Simulation summary

Ni3P2 (space group C2/m) was studied in DFT-r2SCAN, where its permittivity at 633 nm (ε1) equals -1.8 and its permittivity at 633 nm (ε2) equals 14.

Within r2SCAN+rVV10, BaCaN (space group R3m, #160) is found to have a permittivity at 633 nm (ε1) of 7.4 and a permittivity at 633 nm (ε2) of 2.1.

Within DFT-r2SCAN, Au3Ge2 (space group Cmcm, #63) is found to have a permittivity at 633 nm (ε1) of -20 and a permittivity at 633 nm (ε2) of 25.

Within DFT-r2SCAN, ScMnRu2C (space group P4/mmm) is found to have a permittivity at 633 nm (ε1) of 13 and a permittivity at 633 nm (ε2) of 21.

La4BiTeS2 (space group Imma, #74) was studied in r2SCAN+rVV10, where its permittivity at 633 nm (ε1) equals 3.9 and its permittivity at 633 nm (ε2) equals 4.9.

DyNi2P2 (space group I4/mmm, #139) was studied in DFT-r2SCAN, where its permittivity at 633 nm (ε1) equals 2.0 and its permittivity at 633 nm (ε2) equals 13.

Within DFT-r2SCAN, Cu9Ag (space group Pmmm, #47) is found to have a permittivity at 633 nm (ε1) of -11 and a permittivity at 633 nm (ε2) of 8.0.

Nd2Co3Al9 (space group Cmcm, #63) was studied in DFT-r2SCAN, where its permittivity at 633 nm (ε1) equals 12 and its permittivity at 633 nm (ε2) equals 23.